formula & case & functional & remark & initial-state Zn 1s binding-energy shift (relative to its element's mean in the defect-free film) [eV] & initial-state Zn 1s binding-energy shift (relative to the same atom without the defect) [eV] \\
\hline
low-density amorphous InGaZnO$_4$ (5.24 g/cm³) & Zn atom (bonded to 5 O; 3.41 Å from the defect) at an O vacancy (charge +2; the missing O was bonded to 1 In, 1 Ga and 2 Zn; nearest metals In at 2.3 Å, Zn at 2.4 Å, Zn at 2.5 Å, Ga at 2.8 Å and Zn at 3.4 Å) & DFT (r2SCAN) & not checked against measurements; a learned potential made the glass; without the cell's charged background, about 0.2 eV higher per unit of positive charge; with the core hole its sign may differ & 0.37 & 0.42 \\